r2SCAN+U and HSE06 run on NiTaO4 (I41md) (remark: signs depend on the cell's orientation) finished: e15 coefficient = 0.31 C/m², e31 coefficient = 0.72 C/m², e33 coefficient = 1.63 C/m²
r2SCAN+U and HSE06 run on V4O7F5 (P1) (remark: signs depend on the cell's orientation) finished: e21 coefficient = -1.11 C/m², e22 coefficient = 0.48 C/m², e23 coefficient = 0.46 C/m², e24 coefficient = -1.34 C/m², e25 coefficient = 0.79 C/m², e26 coefficient = 0.48 C/m²
r2SCAN and HSE06 run on Bi2CuO4 (I4cm) (remark: signs depend on the cell's orientation) finished: e15 coefficient = -0.37 C/m², e31 coefficient = -0.79 C/m², e33 coefficient = -0.52 C/m²
r2SCAN+U and HSE06 run on Sr2MnSi2O7 (P-42_1m) (remark: signs depend on the cell's orientation) finished: e14 coefficient = -0.03 C/m², e36 coefficient = -0.15 C/m²